Computed values

* TiBrCl(100) slab (space group #129), 6.9 Å slab: DFT (LDA) ionization energy 4.0 eV
* Al4TeSeS2, neutral selenium monovacancy in a sheet, pure-element reservoirs, 32-atom supercell: MACE-MPA-0 (machine-learned potential) defect formation energy 3.2 eV
* zinc-blende ZnS (space group F-43m), (110) surface, 3.8 Å film: DFT-PBE theoretical smallest direct gap 2.825 eV; vs measured: bulk ZnS (β, F-43m): band gap = 3.6 eV (0 K)
* Sn2GeSiO8 (space group Pmmm): MACE-MPA-0+D3(BJ) (machine-learned potential) elastic Debye temperature 661.0 K